Simulation summary

## SrCaPt2P2 [P-3m1]
r2SCAN+rVV10, for the best-conducting or the mean polarisation results
lowest plasmon energy (best-conducting or mean polarization): 15.65 eV